DFT results

B diffusion along the symmetrical [1-10] tilt boundary (Σ = 3, (111) boundary plane) in face-centred cubic Rh / RPBE (remark: the same calculation in r2SCAN missed its lab check) / interstitial B E_m ∥ [1-10] 1.59 eV / interstitial B E_m ∥ [11-2] 1.59 eV
boron diffusion along the (10-13)[1-210] symmetric tilt grain boundary in hexagonal close-packed ruthenium / DFT-r2SCAN (remark: this method missed its lab check) / interstitial B E_m ∥ [1-210] 2.27 eV / interstitial B E_m ∥ [30-3-2] 3.46 eV
boron diffusion along the CSL heterointerface of Ru(0001) and N-terminated TiN(111), matched at 16:13 surface cells, rotated by 13.9°, TiN strained by 0.3% and 0.3% / RPBE (remark: the same calculation in r2SCAN missed its lab check; an idealized interface) / interstitial B E_m ∥ [2-1-10] 1.39 eV / interstitial B E_m ∥ [01-10] 1.39 eV
B diffusion along the Σ19 (116)[1-10] symmetric tilt grain boundary in bcc W / RPBE (remark: the same calculation in r2SCAN missed its lab check; may depend on the cell's width) / interstitial B E_m ∥ [33-1] 3.46 eV